Calculated properties

Compound & System & Theory & Remark & Result \\
\hline
La-for-Zr substitution in a monoclinic ZrO2(010) stack with TiN(001) electrodes on both sides and 5.5 extra O per nm² & site in the monoclinic-phase ZrO2 film with 7 O bonds, 8.5 Å from the electrode's outermost plane at interface 1, 9.2×10¹³ cm⁻² & DFT (r2SCAN) & one site in one model & q at EF of the electrode -1 e; change in the electrode's Bader electron count caused by the defect -0.33; qB(La), the net Bader charge 2.14 e; d_min of the La atom (bond to O) 2.25 Å \\
Cl replacing O in the Mo(110) / a-SiO2 / Mo(110) stack with 1.8 O atoms per nm² in excess & within the amorphous SiO2 layer, d = 8.7 Å from the electrode's outermost plane, interface 1, 2 Si neighbours, 8.9×10¹³ cm^-2 & hybrid DFT (HSE06) & one site in one model; the defect moves or rebonds away from this site; another charge is nearly as low & q at EF of the electrode 1 e; change in the electrode's Bader electron count caused by the defect 0.36; d_min of the Cl atom (bond to Si) 2.16 Å; qB(Cl), the net Bader charge -0.76 e \\
Al substituting for Hf in a stack of monoclinic HfO2(010) sandwiched between Mo(110) electrodes with 5.6 extra O atoms/nm² & site in the monoclinic-phase HfO2 film with 7 O bonds, 10.6 Å from the electrode's outermost plane at interface 2, 9.4×10¹³ cm⁻² & hybrid DFT (HSE06) & one site in one model & q at EF of the electrode -1 e; change in the electrode's Bader electron count caused by the defect -0.37; d_min of the Al atom (bond to O) 1.85 Å; qB(Al), the net Bader charge 2.59 e \\
an O vacancy in a stack of orthorhombic Hf0.5Zr0.5O2 between W(001) electrodes with 6.0 more O per nm² & 8.9 Å from the electrode's outer plane at interface 2, in the orthorhombic Hf0.5Zr0.5O2, at a site bonded to 2 Hf + 1 Zr, 7.5×10¹³ per cm² & DFT (r2SCAN) & one site in one model; the charge is unsure & q at EF of the electrode 2 e \\
single missing O atom in a stack of monoclinic HfO2(010) between two TiN(001) electrodes with 3.7 further O atoms per nm² & site in the monoclinic-phase HfO2 film with 3 Hf bonds, 6.7 Å from the electrode's outermost plane at interface 2, 9.4×10¹³ cm⁻² & LAK & one site in one model & q at EF of the electrode 2 e; change in the electrode's Bader electron count caused by the defect 1.10 \\
La_Al in an amorphous-Al2O3 stack between TaN(001) electrodes carrying 4.8×10¹⁴ additional O per cm² & within the amorphous Al2O3 layer, d = 8.6 Å from the electrode's outermost plane, interface 2, 4 O neighbours, 8.0×10¹³ cm^-2 & DFT (r2SCAN) & one site in one model; the defect moves or rebonds away from this site & q at EF of the electrode 0.00 e; change in the electrode's Bader electron count caused by the defect 0.03; qB(La), the net Bader charge 2.13 e; d_min of the La atom (bond to O) 2.21 Å \\
Al in place of Hf in the a-HfO2 stack between W(110) electrodes, with an added 6.2 O/nm² & within the amorphous HfO2 layer, d = 9.3 Å from the electrode's outermost plane, interface 2, 7 O neighbours, 8.8×10¹³ cm^-2 & LAK & one site in one model & q at EF of the electrode -1 e; change in the electrode's Bader electron count caused by the defect -0.40; qB(Al), the net Bader charge 2.58 e \\
H_i in an m-HfO2(001) stack with Ti3AlC(001) electrodes on both sides & host: monoclinic HfO2, distance from electrode surface plane: 5.4 Å at interface 1, defects per unit area: 7.5×10¹³ cm⁻² & hybrid DFT (HSE06) & one site in one model; run without spin & q at EF of the electrode -1 e; change in the electrode's Bader electron count caused by the defect -0.24; d_min of the H atom (bond to Hf) 2.08 Å; qB(H), the net Bader charge -0.60 e \\